compound	space group	system	functional	remark	result	expt.
Li10Zn4O9	P4_2/nmc	(001) in-plane biaxial strain of +1.5%	hybrid DFT (HSE06)	-	a 9.831 Å; c-axis lattice parameter 4.572 Å; ρ_calc 3.569 g cm⁻³; mean nearest-neighbour distance 1.932 Å; shortest Zn–neighbor distance in the first coordination shell 1.985 Å; first-shell Zn bond distance (max.) 2.014 Å	-
pyrite-type ZnO2	-	-	DFT (r2SCAN)	-	a 4.882 Å; ρ_calc 5.558 g cm⁻³; mean nearest-neighbour distance 1.695 Å; minimum distance from Zn to any other atom 2.101 Å	a = 4.871 Å (cubic, X-ray diffraction), density = 5.5 g/cm³
Mo2CrS2Se4	P3m1	-	rVV10	not the ground state; doubtful	a 3.273 Å; c-axis lattice parameter 19.65 Å; ρ_calc 5.682 g cm⁻³; mean nearest-neighbour distance 2.492 Å	-
Rb2InGaAs2O	Cm	at a pressure of 1 GPa	hybrid DFT (HSE06)	-	a 12.57 Å; unit-cell parameter b 4.147 Å; c-axis lattice parameter 8.002 Å; ρ_calc 4.837 g cm⁻³; mean nearest-neighbour distance 2.443 Å; shortest Rb–neighbor distance in the first coordination shell 3.058 Å	-
PbHg4S5	I4/mmm	at a pressure of 1 GPa	DFT (r2SCAN)	-	a 3.990 Å; c-axis lattice parameter 27.51 Å; ρ_calc 8.872 g cm⁻³; mean nearest-neighbour distance 2.708 Å; shortest S–neighbor distance in the first coordination shell 2.667 Å; first-shell S bond distance (max.) 2.854 Å	-
ordered W0.75Mo0.25O3	I4mm	-	hybrid DFT (HSE06)	-	a 7.468 Å; c-axis lattice parameter 7.989 Å; ρ_calc 6.257 g cm⁻³; mean nearest-neighbour distance 1.805 Å; shortest Mo–neighbor distance in the first coordination shell 1.698 Å; first-shell Mo bond distance (max.) 1.884 Å	-
Cs4AuH3	Pmmm	-	hybrid DFT (HSE06)	-	a 4.674 Å; unit-cell parameter b 6.867 Å; c-axis lattice parameter 9.595 Å; ρ_calc 3.945 g cm⁻³; mean nearest-neighbour distance 3.255 Å	-
TaAsP	P2/c	-0.8% uniaxial strain along [010]	DFT (r2SCAN)	-	a 7.671 Å; unit-cell parameter b 6.672 Å; c-axis lattice parameter 9.125 Å; ρ_calc 9.380 g cm⁻³; mean nearest-neighbour distance 2.515 Å; shortest P–neighbor distance in the first coordination shell 2.247 Å	-